{"compound": "cubic ZnIr2S4", "space_group": "Fd-3m, cubic", "method": "SCAN0", "calculated smallest direct gap [eV]": 3.095}